Simulation summary

| crystal | space group | system | theory | remark | result | experimental value |
|---|---|---|---|---|---|---|
| orthorhombic C₁₀H₆As₄O₄ | Fmmm, no. 69 | - | r2SCAN+D3(BJ)-ATM | - | heat of formation -0.13 eV/atom | - |
| hexagonal vanadium(IV) carbide | P6₃/mmc, no. 194 | starting from the wurtzite structure | GGA-PBEsol | - | calculated density 5.052 g/cm³; avg. NN distance r_NN 1.983 Å; cell length a 3.434 Å; c-axis lattice parameter 4.052 Å; minimum nearest-neighbour distance for V 1.983 Å | VC (Fm-3m): density = 5.8 g/cm³ (given as specific gravity) |
| thiourea (thiocarbamide) | Pnma, no. 62 | under 6 GPa pressure | rVV10 | - | electron band mass 1.22 m₀ | - |
| tetragonal NaBaAgHfS₄ | P4̄2c, no. 112 | - | MS1 | - | mean atomic volume 26.2 Å^3/atom | - |
| orthorhombic MnFePt₆Ni | Fmm2, no. 42 | - | HSE | - | D(E) averaged from about 0.2 eV below to about 0.2 eV above E_F 0.313 states/eV per atom; spin polarisation of the electronic states near the Fermi level -11.79 %; largest atomic spin magnetic moment 4.159 μB | - |
| triclinic Lu₃CuO₆ | P1̄, no. 2 | +1.5% axial strain in the [010] direction | r²SCAN | - | E_strained − E_unstrained 2.348 meV atom⁻¹; applied uniaxial stress (σ > 0 for tension) 4.458 GPa | - |
| K2PdHg2Cl8 | C2/m | +1.5% biaxial strain in the (100) plane | CHGNet 0.3.0+D3(BJ) (machine-learned potential) | doubtful: it relaxed to a cell whose proportions differ from the given one's by over 8% | E_strained − E_unstrained 0.732 meV atom⁻¹; average in-plane stress (tensile positive) 0.241 GPa | - |
| cubic MgMnCoPt | P4̄3m, no. 215 | - | MACE-MPA-0 (machine-learned potential) | - | heat of formation -0.27 eV/atom | - |